Computed values

Compound & Symmetry & Case & Theory & Remark & Result & observed \\
\hline
Zr6N6TeS2 & P-31m & - & WC & doubtful: it includes the strain energy of another functional's geometry & E$_{form}$ -1.93 eV per atom & - \\
CaLa4Ag5 & P4/mmm & (110) surface, 7.8 Å film & HISS & - & D(E) averaged from about 0.2 eV below to about 0.2 eV above E$_{F}$ 0.713 states/eV per atom & - \\
Al2PAs & - & (110) film, about 8 Å thick & HISS+SOC & - & ionization energy 6.36 eV & - \\
ordered Sr$_{0.5}$Ca$_{0.5}$CrO$_{4}$(100) surface & I$\bar{4}$m2 & 11.1 Å thick film & GGA-PBEsol & - & electron affinity (EA) 4.92 eV & - \\
Fe$_{3}$RuGa$_{2}$ & P1 & - & HSE & - & D(E) averaged from about 0.4 eV below to about 0.4 eV above E$_{F}$ 0.299 states/eV per atom; spin polarization near the Fermi level -20.99 %; maximum local spin moment 3.254 μ_B & - \\
Sc$_{2}$AgAuSn$_{2}$S$_{8}$ & Imm2 & - & GGA-PBEsol & - & mean bond length at the Au site for 4-fold coordination 2.445 Å & - \\
MnPt$_{2}$Cu$_{6}$(100) surface & C2/m & 21.0 Å thick film & GGA-PBEsol & not the ground state & net magnetic moment μ 0.44 Bohr magnetons per atom & - \\
stannite Cu2ZnGeS4 & I-42m & Ir substituting for Zn, 1 in 4 & MACE-MPA-0+D3(BJ) (machine-learned potential) & - & substitution energy E$_{sub}$ 2.38 eV & - \\
CaAg$_{2}$Sn(001) surface & Pmmn & 10.6 Å thick film & GGA-PBEsol & - & theoretical band-gap energy 0.00 eV & - \\
ordered Cs$_{0.5}$K$_{0.5}$NaTe & P2$_{1}$/m & - & HSE & - & E$_{form}$ -1.12 eV per atom & - \\
C14 ZrV$_{2}$(10$\bar{1}$0) surface & - & 13.4 Å thick film & GGA-PBEsol & - & theoretical band-gap energy 0.00 eV & bulk ZrV2 (Fd-3m): band gap = 0 eV (a metal, no gap) \\
CaNi$_{2}$Cu$_{4}$(101) surface & I4/mmm & 11.3 Å thick film & N12 & - & D(E) averaged from about 0.2 eV below to about 0.2 eV above E$_{F}$ 0.473 states/eV per atom & - \\
CeO & Fm-3m & (001) surface, 9.8 Å film & HSE & - & theoretical band-gap energy 0.00 eV & - \\
FeSeO$_{4}$ & Pmn2$_{1}$ & - & evGW0@r²SCAN & not the ground state; doubtful & theoretical largest E$_{g}$ near the Fermi energy 2.042 eV & - \\
ordered In$_{0.4}$Al$_{0.6}$P$_{0.2}$As$_{0.8}$ & R3m & neutral As monovacancy (next to 4 In), 40-atom supercell & AM05 & doubtful: the moment doesn't fit the electron count, so bands are partly filled on this k-mesh & theoretical HOMO-LUMO gap 0.000 eV & - \\
GeSi4O10 & F222 & neutral Ge-on-Si antisite, 30-atom cell, from the pure elements & HSE & - & defect formation enthalpy ΔH$_{f}$ 3.78 eV & - \\
SbSeO & - & substitutional S on the Sb site in a sheet, site fraction 1/10 & HSEsol & doubtful: the cell isn't fully relaxed & theoretical largest E$_{g}$ near the Fermi energy 1.365 eV; theoretical HOMO-LUMO gap 1.365 eV; total spin moment per cell 1 μ_B; maximum local spin moment 0.355 μ_B & - \\
Ba$_{2}$LaFeO$_{6}$ & Fm$\bar{3}$m & neutral O self-interstitial, pure-element reservoirs, 30-atom supercell & HSE & not the ground state; doubtful: it includes the strain energy of another functional's geometry & defect formation enthalpy ΔH$_{f}$ 1.25 eV & - \\
Nb$_{8}$Ru$_{3}$IrCo$_{12}$ & R$\bar{3}$m & - & GGA-PBEsol & doubtful: the cell and its end members may not have kept one structure & ΔH$_{mix}$ relative to Nb$_{2}$IrCo$_{3}$ (R$\bar{3}$m) and Nb$_{2}$RuCo$_{3}$ (R$\bar{3}$m) 0.679 meV per atom & - \\
ordered MoSSe$_{0.5}$Te$_{0.5}$ & Cm & ultrathin sheet, N = 2 layers & LDA & - & average electron effective mass 0.55 m0 & - \\
Ti$_{2}$Fe(110) surface & I4/mmm & 6.3 Å thick film & GGA-PBEsol & - & D(E) averaged from about 0.2 eV below to about 0.2 eV above E$_{F}$ 0.926 states/eV per atom & - \\
NaBaAgSnSe$_{4}$(100) surface & I$\bar{4}$ & 3.7 Å thick film & PBEsol+D3(BJ)+SOC & - & surface formation energy 0.50 J/m² & - \\
SbIn$_{3}$S$_{6}$ & P2$_{1}$/m & - & GGA-PBEsol & - & average electron effective mass 0.36 m0 & - \\
ordered Zn$_{0.75}$Cd$_{0.25}$S & Pm & - & SevenNet-l3i5 (machine-learned potential) & - & V/N 21.6 A^3/atom & - \\